Computed values

r2SCAN gives the (100) surface of NiIrCuGa [F-43m] (ending in CuGa over NiIr and, on the other side, ending in NiIr over CuGa) an avg. surface energy γ$_s$ of 2.40 J m⁻² and a half the trace of the mean surface stress tensor (tensile positive) of 1.8 N/m. r2SCAN gives the (10-11) surface of Hf3Nb2Ga3 [P63/mcm] (ending in 2 Hf over Ga and, on the other side, ending in Ga over Nb) an avg. surface energy γ$_s$ of 2.35 J m⁻² and a half the trace of the mean surface stress tensor (tensile positive) of 1.5 N/m. r2SCAN predicts that the ordered CuGa$_{0.5}$Al$_{0.5}$S$_2$ (101) surface [#82] (S-terminated, with Ga, S and Al beneath and, on the other side, Cu-terminated, with S, Cu, S and Al beneath) has an avg. surface energy γ$_s$ of 0.57 J m⁻² and a half the trace of the mean surface stress tensor (tensile positive) of -0.1 N/m. r2SCAN predicts that a (101)-oriented Au<sub>2</sub>Si<sub>2</sub>Tb surface [#139] (outermost layer Au, subsurface Si and, on the other side, outermost layer Tb, subsurface Au) has an avg. surface energy γ$_s$ of 1.18 J m⁻² and a half the trace of the mean surface stress tensor (tensile positive) of 1.3 N/m. r2SCAN predicts that the (100) surface of Sc4In3Al [P4/mmm] (ending in 4 Sc over In3Al and, on the other side, ending in In3Al over 4 Sc) has an avg. surface energy γ$_s$ of 1.43 J m⁻² and a half the trace of the mean surface stress tensor (tensile positive) of 0.7 N/m. r2SCAN gives the ordered HgSn$_{0.5}$Si$_{0.5}$P$_2$ (001) surface [#82] (terminated by a half-occupied layer of P, with HgSi beneath and, on the other side, terminated by a half-occupied layer of P, with HgSn beneath) an avg. surface energy γ$_s$ of 0.76 J m⁻² and a half the trace of the mean surface stress tensor (tensile positive) of 1.2 N/m. r2SCAN gives the Ag$_3$PdF$_7$ (110) surface [#8] (F-terminated, with Ag, F and F beneath and, on the other side, F-terminated, with Ag beneath) an avg. surface energy γ$_s$ of 0.41 J m⁻² and a half the trace of the mean surface stress tensor (tensile positive) of 0.1 N/m. r2SCAN gives the (100) surface of VOs [Pm-3m] (ending in Os over V and, on the other side, ending in V over Os) an avg. surface energy γ$_s$ of 3.09 J m⁻² and a half the trace of the mean surface stress tensor (tensile positive) of 2.9 N/m. r2SCAN gives the CrNiAs$_2$ (110) surface [#58] (terminated by 0.25 As (out of As), with As and 2 Cr beneath and, on the other side, terminated by 0.75 As (out of As), with 2 Ni beneath) an avg. surface energy γ$_s$ of 1.12 J m⁻² and a half the trace of the mean surface stress tensor (tensile positive) of 1.3 N/m. r2SCAN predicts that the CoRh$_4$Ga$_3$ (001) surface [#47] (Rh-terminated, with Ga beneath and, on the other side, RhGa-terminated, with Rh beneath) has an avg. surface energy γ$_s$ of 1.66 J m⁻² and a half the trace of the mean surface stress tensor (tensile positive) of 3.5 N/m. r2SCAN gives the La$_2$Au$_4$SnBi (10$\bar{1}$0) surface [#164] (LaAu$_2$-terminated, with LaAu$_2$ beneath and, on the other side, SnBi-terminated, with LaAu$_2$ beneath) an avg. surface energy γ$_s$ of 0.90 J m⁻² and a half the trace of the mean surface stress tensor (tensile positive) of 1.9 N/m. r2SCAN predicts that the CrMnAl (101) surface [#107] (Mn-terminated, with Cr beneath and, on the other side, Al-terminated, with Cr beneath) has an avg. surface energy γ$_s$ of 1.93 J m⁻² and a half the trace of the mean surface stress tensor (tensile positive) of 1.4 N/m. r2SCAN predicts that the (100) surface of Fe2RhPt [P4/mmm] (ending in FeRh over FePt and, on the other side, ending in FePt over FeRh) has an avg. surface energy γ$_s$ of 2.54 J m⁻² and a half the trace of the mean surface stress tensor (tensile positive) of 2.8 N/m. r2SCAN gives the Co$_8$Pd (100) surface [#139] (Co-terminated, with 2 Co beneath and, on the other side, Co$_2$Pd-terminated, with Co beneath) an avg. surface energy γ$_s$ of 2.42 J m⁻² and a half the trace of the mean surface stress tensor (tensile positive) of 1.8 N/m. r2SCAN gives the (110) surface of Ti3NiAl2N [Fd-3m] (ending in Ti2NiAl2N over Al and, on the other side, ending in Al over 2 Ti) an avg. surface energy γ$_s$ of 2.42 J m⁻² and a half the trace of the mean surface stress tensor (tensile positive) of 1.7 N/m. r2SCAN predicts that the LaAuSn (0001) surface [#186] (terminated by a half-occupied layer of La, with Au beneath and, on the other side, terminated by a half-occupied layer of La, with Sn beneath) has an avg. surface energy γ$_s$ of 1.13 J m⁻² and a half the trace of the mean surface stress tensor (tensile positive) of 0.8 N/m. r2SCAN gives the (100) surface plane of BaYMn2O5 [P4/mmm, #123] (BaYO2 termination above Mn2O3 and, on the other side, Mn2O3 termination above BaYO2) an avg. surface energy γ$_s$ of 1.37 J m⁻² and a half the trace of the mean surface stress tensor (tensile positive) of 2.4 N/m. r2SCAN gives the Ba$_3$Al$_2$Sn$_2$ (011) surface [#71] (Ba-terminated, with Ba and Sn beneath and, on the other side, Ba-terminated, with Sn beneath) an avg. surface energy γ$_s$ of 0.75 J m⁻² and a half the trace of the mean surface stress tensor (tensile positive) of 0.4 N/m. r2SCAN predicts that the Mg$_2$ScTaO$_6$ (11$\bar{2}$0) surface [#146] (O-terminated, with 2 O beneath and, on the other side, O-terminated, with O and O beneath) has an avg. surface energy γ$_s$ of 1.63 J m⁻², a position of filled surface states above the valence band edge of 0.58 eV and a half the trace of the mean surface stress tensor (tensile positive) of 1.0 N/m. r2SCAN predicts that the CdGa$_4$As$_4$Se (10$\bar{1}$4) surface [#160] (terminated by a half-occupied layer of Ga, with Se beneath and, on the other side, terminated by a half-occupied layer of Ga, with GaAs beneath) has an avg. surface energy γ$_s$ of 0.82 J m⁻² and a half the trace of the mean surface stress tensor (tensile positive) of 0.9 N/m. r2SCAN gives the AgZn$_2$GaS$_4$ (110) surface [#121] (AgGaS$_2$-terminated, with S beneath and, on the other side, S-terminated, with 2 Zn beneath) an avg. surface energy γ$_s$ of 0.50 J m⁻² and a half the trace of the mean surface stress tensor (tensile positive) of 0.4 N/m. r2SCAN+U gives the (001) surface of AgCoPO4 [P-1] (ending in O over P) an avg. surface energy γ$_s$ of 0.68 J m⁻² and a half the trace of the mean surface stress tensor (tensile positive) of 1.1 N/m. r2SCAN predicts that the Y$_4$PdGa$_{12}$ (100) surface [#229] (PdGa$_8$-terminated, with Ga beneath and, on the other side, Ga-terminated, with Y$_4$Ga$_2$ beneath) has an avg. surface energy γ$_s$ of 1.18 J m⁻² and a half the trace of the mean surface stress tensor (tensile positive) of 0.9 N/m. r2SCAN+rVV10 predicts that the CaLaSb$_4$ (110) surface [#65] (CaSb$_2$-terminated, with LaSb$_2$ beneath and, on the other side, LaSb$_2$-terminated, with CaSb$_2$ beneath) has an avg. surface energy γ$_s$ of 0.58 J m⁻² and a half the trace of the mean surface stress tensor (tensile positive) of 0.9 N/m.